Simulation summary

Task: estimate the HSE06 hybrid DFT result for CsRbH4P2O8 (No. 6) (remark: doubtful: it includes the strain energy of another functional's geometry).
Answer: formation energy referenced to the P21/m phases of RbH2PO4 and CsH2PO4 1.966 meV/atom